Q: What does GW (G0W0@r²SCAN) give for tetragonal Ba4Zr3TiO12 (P4/mmm)?
A: The calculated bandgap energy is 3.6 eV.

Task: estimate the HSE result for RbTlSiTe2S (C2/m).
Answer: calculated bandgap energy 2.2 eV

Task: estimate the r²SCAN result for monoclinic Y4CPSe2 (P2/m).
Answer: calculated bandgap energy 0.0 eV

Q: What does HSE give for rhombohedral SrRhF6 (R-3)?
A: The calculated bandgap energy is 2.3 eV.

Task: estimate the HSE result for SrY2F8 (C2).
Answer: calculated bandgap energy 8.9 eV

Task: estimate the HSE result for monoclinic Tl2PuI4Br2 (C2/m).
Answer: calculated bandgap energy 1.4 eV

Q: What does HSE give for C14H16O2 (P-1)?
A: The calculated bandgap energy is 5.7 eV.

Q: What does HSE give for trigonal Cs3PbHg2F9 (P-3m1)?
A: The calculated bandgap energy is 2.7 eV.

Q: What does HSE give for orthorhombic Y3ScGe2C (Immm)?
A: The calculated bandgap energy is 0.0 eV.

Q: What does HSE give for orthorhombic MnAlP (Pnma)?
A: The calculated bandgap energy is 0.0 eV.

Q: What does HSE give for CdGeN2 (Pna21)?
A: The calculated bandgap energy is 2.3 eV.

Q: What does HSE give for monoclinic Ca3Fe6Sn2O16 (Pm)?
A: The calculated bandgap energy is 2.5 eV.

Q: What does r²SCAN+rVV10 give for monoclinic RbAuTe4 (C2/c)?
A: The calculated bandgap energy is 0.5 eV.

Task: estimate the r²SCAN+rVV10 result for monoclinic Sr2HfCl8 (C2/m).
Answer: calculated bandgap energy 4.2 eV

Q: What does HSE give for monoclinic Tl3Pb2NbS6 (C2/m)?
A: The calculated bandgap energy is 1.2 eV.

Task: estimate the HSE result for orthorhombic Co3IrPt4 (Pmma).
Answer: calculated bandgap energy 0.0 eV